Calculated properties

* TiW2Re [Immm]: Meep, on r2SCAN contrast of the reticle's dense line/space pattern 90.1 %, mask-induced best-focus difference between two pitches 12.1 nm
* Tb3ReB7 [Cmcm]: DFT-r2SCAN shear modulus 142 GPa, elastic modulus 336 GPa
* LaHgAl [C2/m]: DFT-r2SCAN incompressibility 64 GPa
* YAlO3 [Pnma], temperature: 300: DFT-HSE06 phonon thermal conductivity in the direction of highest conductivity at 300 K from HSE06 Boltzmann transport calculations 11.96 W/(m K), κ_L,avg (300 K, isotopically pure, BTE, HSE06) 10.99 W/(m K), τ_4ph⁻¹/τ_tot⁻¹ for heat-carrying phonons at T = 300 K (HSE06, Boltzmann equation) 3.4 %, phonon MFP at 50% of cumulative κ_L at 300 K from the HSE06 Boltzmann transport equation 72.4 nm, κ_L along a at 300 K (HSE06, BTE) 9.55 W/(m K), lattice thermal conductivity along the b axis at 300 K from the Boltzmann transport equation with HSE06 11.96 W/(m K) [measured: thermal conductivity = 11 W/(m K) (orthorhombic)]
* Lu2TiO5 [Cmcm]: DFT-HSE06 enthalpy of formation -3.48 eV/atom
* chromium tantalate [C2/m]: r2SCAN+U highest magnetic moment on any atom 2.38 μB, μ_0M_s 0.00 T, energy gain of the FM state over the most stable alternative spin configuration -1 meV per magnetic atom
* zircon-type scandium arsenate [I41/amd]: DFT-HSE06 computed bandgap energy 5.99 eV
* Mg2HgZnS4 [I-42m]: DFT-HSE06 computed direct gap E_g^dir 2.80 eV, mass density 4.06 g cm⁻³, energy relative to the most stable decomposition products 15 meV atom⁻¹